{"formula": "AuInBi", "sg": "P63mc", "case": "(11-20) facet, film thickness 4.5 Å", "xc": "DFT (PBEsol)", "E_vac − EF [eV]": 4.16}
{"formula": "Sr3Ca4Zn", "sg": "P4/mmm", "case": "(110) surface, 11.0 Å film", "xc": "hybrid DFT (HSE06)", "E_vac − EF [eV]": 2.68}
{"formula": "Ti4FeRh", "sg": "P4/mmm", "case": "(1 0 1) facet, film thickness 11.4 Å", "xc": "r²SCAN+rVV10", "E_vac − EF [eV]": 3.39}
{"formula": "VNi3", "case": "film with its surfaces parallel to the (10-10) planes, thickness ~8 Å, Co replacing the outermost Ni atoms", "xc": "BEEF-vdW", "remark": "doubtful", "E_vac − EF [eV]": 4.93}
{"formula": "CrB4", "sg": "Pnnm", "case": "(0 0 1) facet, film thickness 5.7 Å", "xc": "BEEF-vdW", "E_vac − EF [eV]": 4.90}
{"formula": "Zr2Ni2Sb", "case": "(100) film, about 10 Å thick (on the ordered crystal's own axes)", "xc": "DFT (PBEsol)", "E_vac − EF [eV]": 3.63}
{"formula": "YFePdSi2", "sg": "I-4m2", "case": "(1 0 0) facet, film thickness 9.9 Å", "xc": "DFT (PBEsol)", "E_vac − EF [eV]": 4.26}
{"formula": "Ca2FeN2", "sg": "C2/m", "case": "(001) surface, 5.6 Å film", "xc": "hybrid DFT (HSE06)", "remark": "not the ground state; doubtful", "E_vac − EF [eV]": 2.01}
{"formula": "NbCu2Zn3", "sg": "P4/mmm", "case": "(1 1 0) facet, film thickness 4.0 Å", "xc": "GAM", "E_vac − EF [eV]": 4.12}
{"formula": "TiTa", "sg": "P4/mmm", "case": "(110) surface, 8.2 Å film", "xc": "hybrid DFT (HSE06)", "E_vac − EF [eV]": 3.46}
{"formula": "Y2InN", "sg": "Cmcm", "case": "(0 0 1) facet, film thickness 9.6 Å", "xc": "r²SCAN+D3(BJ)", "E_vac − EF [eV]": 3.00}
{"formula": "Hf4ZrCo5", "sg": "P4/mmm", "case": "(110) surface, 6.6 Å film", "xc": "hybrid DFT (HSE06)", "remark": "doubtful", "E_vac − EF [eV]": 4.04}
{"formula": "AuZnGe", "sg": "F-43m", "case": "(1 1 0) facet, film thickness 6.4 Å", "xc": "hybrid DFT (HSE06)", "remark": "doubtful", "E_vac − EF [eV]": 4.49}
{"formula": "RuCuZn2", "case": "film with its surfaces parallel to the (110) planes, thickness ~8 Å, Ni replacing the outermost Cu atoms", "xc": "DFT (PBEsol)", "E_vac − EF [eV]": 4.72}
{"formula": "CaPtAl2", "sg": "R3m", "case": "(11-20) surface, 4.3 Å film", "xc": "r²SCAN+SOC", "E_vac − EF [eV]": 2.82}
{"formula": "Fe", "case": "film with its surfaces parallel to the (0001) planes, thickness ~8 Å, Ag replacing the outermost Fe atoms", "xc": "DFT (LDA)", "E_vac − EF [eV]": 5.15}
{"formula": "RuIr3", "sg": "P63/mmc", "case": "(10-11) facet, film thickness 9.6 Å", "xc": "SG4", "E_vac − EF [eV]": 4.81}
{"formula": "Ta5Sn", "case": "film with its surfaces parallel to the (010) planes, film thickness ~14 Å, {110}-oriented with respect to the parent cubic axes", "xc": "DFT (r2SCAN)", "E_vac − EF [eV]": 5.00}
{"formula": "TiIrZn2", "sg": "F-43m", "case": "(1 1 0) facet, film thickness 6.5 Å", "xc": "r²SCAN+SOC", "remark": "doubtful: the cell's symmetry or starting geometry may have kept it from a lower structure", "E_vac − EF [eV]": 4.53}
{"formula": "Ru3CoNiAl5", "sg": "P4mm", "case": "(1 1 0) facet, film thickness 6.3 Å", "xc": "DFT (r2SCAN)", "E_vac − EF [eV]": 4.80}
{"formula": "V4GeSiN2", "sg": "P-6m2", "case": "(11-20) facet, film thickness 5.9 Å", "xc": "r²SCAN+D3(BJ)-ATM+SOC", "E_vac − EF [eV]": 4.26}
{"formula": "BaCa", "sg": "P4/nmm", "case": "(1 0 0) facet, film thickness 14.0 Å", "xc": "hybrid DFT (HSE06)", "E_vac − EF [eV]": 2.52}
{"formula": "LaIrGeN", "sg": "P4/nmm", "case": "(1 0 0) facet, film thickness 10.1 Å", "xc": "DFT (r2SCAN)", "E_vac − EF [eV]": 3.25}
{"formula": "Ta3VW4", "sg": "P4/mmm", "case": "(1 1 0) facet, film thickness 11.2 Å", "xc": "DFT (r2SCAN)", "E_vac − EF [eV]": 4.84}
{"formula": "SrAu6Si", "sg": "R-3m", "case": "(11-20) surface, 10.1 Å film", "xc": "DFT (PBEsol)", "E_vac − EF [eV]": 4.74}
{"formula": "ScPdAuZn", "sg": "F-43m", "case": "(1 1 0) facet, film thickness 13.5 Å", "xc": "r²SCAN+D3(BJ)", "E_vac − EF [eV]": 4.07}
{"formula": "Ti2RuAu", "sg": "P4/mmm", "case": "(110) surface, 8.6 Å film", "xc": "HSE12s+SOC", "E_vac − EF [eV]": 4.41}
{"formula": "BaIrNiAs2", "sg": "I-4m2", "case": "(1 0 0) facet, film thickness 10.0 Å", "xc": "DFT (r2SCAN)", "E_vac − EF [eV]": 3.50}
{"formula": "RbCO2", "sg": "Pbam", "case": "(010) surface, 22.6 Å film", "xc": "hybrid DFT (HSE06)", "remark": "doubtful", "E_vac − EF [eV]": 3.95}
{"formula": "TiNb2Ru6Al3", "sg": "Immm", "case": "(001) surface, 19.4 Å film", "xc": "hybrid DFT (HSE06)", "E_vac − EF [eV]": 4.54}
{"formula": "YCuAs2", "sg": "I4/mmm", "case": "(1 0 0) facet, film thickness 7.7 Å", "xc": "DFT (r2SCAN)", "E_vac − EF [eV]": 4.51}
{"formula": "Heusler Co2MnGa", "sg": "Fm-3m", "case": "(1 1 0) facet, film thickness 4.0 Å", "xc": "rSCAN", "remark": "doubtful", "E_vac − EF [eV]": 4.65}